Computed values

Q: What does HSE06 give for an O dangling bond (backed by one Si) with Cl in place of the O near the interface of SiO2 on Si(110) (d_int = 5.8 Å (in a-SiO₂, from interface #1)) (remark: one site in one model; shallow levels aren't counted)?
A: The single stable charge state over the full range of EF in the Si gap is 0.00 e.

Task: estimate the r²SCAN result for interstitial O near the interface of HfO2/SiO2 on Si(110) (3.5 Å into the amorphous HfO2 from interface 3, the second interface of SiO2 with HfO2, bonded to 1 Hf + 1 Si at charge 0, bonded to 2 Hf + 1 Si at charge -2) (remark: one site in one model; shallow levels aren't counted; its depth differs with its charge).
Answer: single stable charge state over the full range of EF in the Si gap -2 e

Task: estimate the r²SCAN result for a Si monovacancy near the interface between Si₂N₂O and Si(001) (d = 2.1 Å into Si from interface 2, 4 bonded Si neighbours) (remark: one site in one model; shallow levels aren't counted).
Answer: single stable charge state over the full range of EF in the Si gap 0.00 e